DFT results

[r2SCAN+rVV10 with HSE06 band edges] I4/mcm Mo2B(001)/I-42d SiO2(001) interface (remark: this method failed a lab check: a barrier's change between two metals on one substrate): φBn = 3.14 eV, φBp = 4.69 eV
[r2SCAN with HSE06 band edges] HfN on O-terminated diamond(110) (remark: this method failed its lab check): φBn = 4.49 eV, φBp = 0.81 eV